Simulation summary

| compound | case | theory | remark | result |
|---|---|---|---|---|
| amorphous In-Zn mixed oxide with a molar In-to-Zn ratio of 5:1 | In atom (neighbours O at 2.10, 2.16, 2.18, 2.25 and 2.61 Å; H at 1.91 Å; nearest metal In at 3.11 Å; 1.91 Å from the defect) at an O vacancy holding one H (charge +1; as H on metal; the missing O was bonded to 3 In; nearest metals In at 2.1 Å, In at 2.3 Å, In at 2.5 Å, In at 3.1 Å and In at 3.2 Å) | LAK ΔSCF on r²SCAN geometries | not checked against measurements; a learned potential made the glass; without the cell's charged background, about 0.2 eV higher per unit of positive charge | In 3d BE shift vs. mean In BE of the defect-free film 0.36 eV |
| gaseous RuH(CO)2 | name: dicarbonylhydridoruthenium | ωB97M-V//ωB97X-D3(BJ) | not checked against measurements; unsure, as CCSD(T) disagrees | adiabatic electron affinity E$_{ea}$ 1.52 eV |
| a Si dangling bond (backed by two Si and one Ge) with added OH near the interface of HfO2/SiO2 on Si0.75Ge0.25(001) strained to Si | 0.5 Å into the Si0.75Ge0.25 from interface 1, the upper (001) face of Si0.75Ge0.25 against SiO2 | HISS | one site in one model; the site was built around H, so may be tight; a lower structure may be missing; not checked against measurements | OH-radical binding energy (bound if >0), q = 0 before and after binding 4.74 eV; binding energy (positive if bound) relative to a free OH radical (Fermi level at the VBM of Si0.75Ge0.25) 4.74 eV; binding energy (positive if bound) relative to a free OH radical (Fermi level at mid-gap of Si0.75Ge0.25) 4.74 eV; binding energy (positive if bound) relative to a free OH radical (Fermi level at the CBM of Si0.75Ge0.25) 4.46 eV |
| hydroxylated monoclinic HfO2(-111), with 2.3 terminal OH and 2.3 bridging OH per nm² | reaction OH* + EtSH → SEt* + H2O (surface group's replacement), 1.31 nm² cell | r²SCAN+rVV10 | - | new Hf-S bond length in the product 2.54 Å |
| uncharged aqueous species [VOCl(OH)(H$_{2}$O)$_{2}$] | distorted trigonal bipyramidal, doublet | ωB97M-V/SMD//B3LYP-D4 with no outer waters | - | Wiberg index W_V–Cl 0.55; V–oxo bond order (Wiberg) 1.98; V–OH Wiberg bond index 0.70; WBI_min(V–OH2) 0.31; WBI_max(V–OH₂) 0.32 |
| clean (010)-oriented NiSi surface (Pnma convention, b shorter than a and c) | surface Si atom (bonded to 4 Ni and Si, and to I of the adsorbate; 0.1 Å above the adsorbate-free surface's top heavy atom) beside reacted SiH2I2 (split into SiH2 (on Ni and Si), I (on Ni) and I (on Si)), coverage 0.89 per nm² | r²SCAN on r²SCAN+rVV10 geometries | the thin slab distorts; the surface is metastable, as it has a lower form; other products may be lower | Bader effective charge of silicon in the ground state 0.64 e; final-state partial charge on Si from Bader analysis, including the charge of the core hole -0.24 e |
| NiCl$_{2}$ (10$\bar{1}$4) surface | reaction Ni* + 2 Cl* + HCOOH(g) → Ni vacancy + NiCl(HCOO)(g) + HCl(g) at a top Ni atom (originally bonded to 5 Cl), 1.44 nm² cell | r²SCAN+rVV10 | this method missed its lab check on which materials etch | overall reaction energy per removed atom 3.65 eV |
| a 6-atom W cluster on hydroxylated α-Al2O3(0001), with 15.3 bridging OH per nm² | lowest form found, unreacted with the surface | r²SCAN+rVV10 | this method missed its lab check; rests on an intact structure that is metastable against reacting with the surface | cluster binding energy per atom vs. separated adatoms on the surface (positive = bound) 3.86 eV; E/atom above the bulk metal 3.58 eV; E$_{b}$ = (E$_{slab}$ + n E$_{atom}$ − E$_{cluster}$/slab)/n 4.77 eV; ΔE of fission into supported clusters of size 4 and 2 6.66 eV; ΔE of fission into supported clusters of size 3 and 3 7.26 eV |